Calculated properties

amorphous phase of InGaZnO₄ (3 K/ps quench), In atom (neighbours O at 2.09, 2.13, 2.15, 2.24, 2.25 and 2.26 Å; nearest metal Ga at 2.89 Å; 2.22 Å from the defect) at an O vacancy (charge +2; the missing O was bonded to 3 In; nearest metals In at 2.2 Å, In at 2.3 Å, In at 2.4 Å, Zn at 2.8 Å and Ga at 3.4 Å)
functional: LAK ΔSCF on r2SCAN geometries
remark: not checked against measurements; a learned potential made the glass; includes a lasting rearrangement of the glass; without the cell's charged background, about 0.2 eV higher per unit of positive charge
E_B(In 3d) − ⟨E_B(In 3d, defect-free film)⟩: -0.01 eV

a-Al₂O₃/a-InGaZnO₄ stack, In atom (bonded to 5 O at 2.16 to 2.38 Å and 1 N at 2.21 Å; bonded to the added N; 1.0 Å into the amorphous InGaZnO4 from the interface) at an O vacancy with added NH (charge 0; 1.2 Å into the amorphous InGaZnO4 from the interface) in a stack
functional: r2SCAN ΔSCF on HSE06 geometries
remark: atoms' shifts narrowly missed their lab check; one small model of the interface
ΔE_B(In 3d) referenced to the average line position inside the a-InGaZnO₄ layer without the defect: -0.23 eV

amorphous In-Ga-Zn oxide (In:Ga:Zn = 4:1:1), In atom (neighbours O at 2.13, 2.14, 2.17, 2.27 and 2.34 Å; H at 1.85 Å; nearest metal In at 3.15 Å; 1.84 Å from the defect) at interstitial H (charge -1; as H on metal; nearest metals In at 1.8 Å, In at 1.9 Å, Zn at 3.1 Å, In at 3.3 Å and Ga at 3.3 Å)
functional: LAK ΔSCF on r2SCAN geometries
remark: not checked against measurements; a learned potential made the glass; usually not the lowest form at this charge; without the cell's charged background, about 0.2 eV higher per unit of positive charge
E_B(In 3d) − ⟨E_B(In 3d, defect-free film)⟩: -0.07 eV

am-In₂O₃, In atom (neighbours O at 2.08, 2.11, 2.11, 2.15 and 2.21 Å; nearest metal In at 3.12 Å; 2.4 Å from the defect) at interstitial H (charge +1; as a hydroxyl; nearest metals In at 2.4 Å, In at 2.4 Å, In at 2.8 Å, In at 2.9 Å and In at 3.3 Å)
functional: r2SCAN ΔSCF
remark: not checked against measurements; a learned potential made the glass; without the cell's charged background, about 0.2 eV higher per unit of positive charge
E_B(In 3d) − ⟨E_B(In 3d, defect-free film)⟩: 0.11 eV

amorphous In-Ga oxide (In:Ga = 1:5), In atom (with a share of the trapped electrons; neighbours O at 2.17, 2.18, 2.24, 2.34 and 2.48 Å; nearest metal In at 2.77 Å; 2.74 Å from the defect) at interstitial H (charge -1; as a hydroxyl; nearest metals Ga at 2.4 Å, Ga at 2.7 Å, In at 2.7 Å, Ga at 2.9 Å and Ga at 3.6 Å)
functional: HSE06 ΔSCF on r2SCAN geometries
remark: not checked against measurements; a learned potential made the glass; metals trap two of the electrons, and in HSE06 such forms are almost never as stable as charge +1; includes a lasting rearrangement of the glass; without the cell's charged background, about 0.2 eV higher per unit of positive charge
E_B(In 3d) − ⟨E_B(In 3d, defect-free film)⟩: -0.26 eV

amorphous InZnO_x (In/Zn = 5/1), In atom (with a share of the trapped electrons; neighbours O at 2.13, 2.23 and 2.39 Å; nearest metal In at 2.99 Å; 3.69 Å from the defect) at interstitial H (charge -1; as a hydroxyl; nearest metals Zn at 2.1 Å, In at 2.5 Å, In at 2.5 Å, In at 2.6 Å and In at 3.2 Å)
functional: r2SCAN ΔSCF
remark: not checked against measurements; a learned potential made the glass; it may ionize in a larger cell; metals trap two of the electrons, and in HSE06 such forms are almost never as stable as charge +1; without the cell's charged background, about 0.2 eV higher per unit of positive charge
E_B(In 3d) − ⟨E_B(In 3d, defect-free film)⟩: -0.12 eV

a-In–Ga–Zn–O with cation ratio In:Ga:Zn = 1:1:2, In atom (with a share of the trapped electrons; neighbours O at 2.14, 2.15 and 2.26 Å; nearest metal Zn at 2.53 Å; 2.33 Å from the defect) at an O vacancy holding one H (charge -1; as H on metal; the missing O was bonded to 1 In, 1 Ga and 2 Zn; nearest metals Zn at 2.1 Å, In at 2.3 Å, Zn at 2.3 Å, Ga at 2.5 Å and Ga at 3.4 Å)
functional: HSE06 ΔSCF on r2SCAN geometries
remark: not checked against measurements; a learned potential made the glass; metals trap two of the electrons, and in HSE06 such forms are almost never as stable as charge +1; includes a lasting rearrangement of the glass; without the cell's charged background, about 0.2 eV higher per unit of positive charge
E_B(In 3d) − ⟨E_B(In 3d, defect-free film)⟩: -0.14 eV

Si, substitutional In adjacent to an interstitial Li atom, charge 0, atom: In with 4 Si at 2.46 to 2.57 Å and 1 Li at 2.50 Å, part of the defect
functional: r2SCAN ΔSCF
remark: such values missed their lab check, which had only other elements; one k-point can split like atoms by about 0.3 eV
In 3d core-level binding energy shift relative to substitutional In on the Si site in charge state -1: 0.57 eV
In 3d BE shift due to initial-state effects, relative to the In-on-Si defect at q = -1: 0.58 eV
final-state contribution to the In 3d core-level shift relative to In on the Si site in charge state -1: -0.01 eV

a-In–Ga–Zn–O with cation ratio In:Ga:Zn = 2:1:1, In atom (with a share of the trapped electrons; neighbours O at 2.11, 2.18, 2.20, 2.26 and 2.26 Å; nearest metal In at 2.87 Å; 1.86 Å from the defect) at an O vacancy (charge 0; the missing O was bonded to 3 In; nearest metals In at 1.7 Å, In at 1.9 Å, In at 2.3 Å, In at 3.1 Å and Ga at 3.3 Å)
functional: r2SCAN ΔSCF
remark: not checked against measurements; a learned potential made the glass
E_B(In 3d) − ⟨E_B(In 3d, defect-free film)⟩: -0.64 eV

amorphous In-Ga-Zn oxide (In:Ga:Zn = 10:1:1), In atom (neighbours O at 2.07, 2.07, 2.13, 2.17 and 2.20 Å; nearest metal In at 3.13 Å), defect-free, quenched sample 2
functional: LAK ΔSCF on r2SCAN geometries
remark: not checked against measurements; a learned potential made the glass
E_B(In 3d) − ⟨E_B(In 3d, defect-free film)⟩: 0.24 eV

a-In–Ga–Zn–O with cation ratio In:Ga:Zn = 4:2:3, In atom (neighbours O at 2.12, 2.14, 2.19, 2.20, 2.23 and 2.25 Å; nearest metal Zn at 3.17 Å), pristine structure from quench run 1
functional: r2SCAN ΔSCF
remark: not checked against measurements; a learned potential made the glass
E_B(In 3d) − ⟨E_B(In 3d, defect-free film)⟩: -0.48 eV

amorphous In-Zn oxide (In:Zn = 1:5), In atom (neighbours O at 2.08, 2.10, 2.14, 2.16 and 2.25 Å; nearest metal In at 3.16 Å; 2.79 Å from the defect) at interstitial H (charge +1; as a hydroxyl; nearest metals Zn at 2.4 Å, In at 2.8 Å, Zn at 2.8 Å, Zn at 2.8 Å and In at 2.9 Å)
functional: HSE06 ΔSCF on r2SCAN geometries
remark: not checked against measurements; a learned potential made the glass; includes a lasting rearrangement of the glass; without the cell's charged background, about 0.2 eV higher per unit of positive charge
E_B(In 3d) − ⟨E_B(In 3d, defect-free film)⟩: -0.02 eV